According to B3LYP-D4/C-PCM, the fourth transition state in the aqueous cleavage of the Si-N bond of Si(CH3)(NH2)2-NHSiH3 (a cluster model of SiCN) by water (helped by NH3) (3 further explicit waters, etchant at 1 mol/L, associative path; at this point: H transfer) has a silicon–nitrogen separation along the bond to the leaving group of 2.013 angstrom and a magnitude of the imaginary wavenumber of 751 cm-1.
According to B3LYP-D4/C-PCM, the second transition state in the aqueous cleavage of the Si-N bond of Si(OPO(OH)2)(OH)2-NHSiH3 (a cluster model of nitride in phosphoric acid) by H2PO4⁻ (3 further explicit waters, etchant at 1 mol/L, associative path; at this point: Si-N breaks) has a silicon–nitrogen separation along the bond to the leaving group of 2.638 angstrom and a magnitude of the imaginary wavenumber of 108 cm-1.
According to B3LYP-D4/C-PCM, the second intermediate in the aqueous cleavage of the Si-N bond of SiF2-NH in the ring SiF2NH(SiH2NH)3 (a cluster model of silicon nitride) by HF with H3O⁺ (3 further explicit waters, etchant at 1 mol/L, its parts already together, associative path; at this point: adduct) has a silicon–nitrogen separation along the bond to the leaving group of 1.855 angstrom.
According to B3LYP-D4/C-PCM, Si(CH2SiH3)(OH)2-NHSiH3 + H2O + NH3 in water, first intermediate of Si-N bond hydrolysis (cluster model of SiCN) (3 further explicit waters, etchant at 1 mol/L, associative path; at this point: adduct) has a silicon–nitrogen separation along the bond to the leaving group of 1.768 angstrom.